{"formula": "orthorhombic AgSn2Te3", "sg": "Immm, #71", "case": "+1% [010] uniaxial strain", "xc": "HSE06 hybrid DFT", "lowest zone-center optical phonon frequency (negative if imaginary) [cm^-1]": 27.93}
{"formula": "HfGe", "sg": "Cmcm", "xc": "r²SCAN-L", "average volume per atom [Å³ per atom]": 18.2}